First-principles data

Calculations on rhombohedral KBiO₃ (space group R3̄c) with r2SCAN meta-GGA yield a formation energy of -1.23 eV per atom.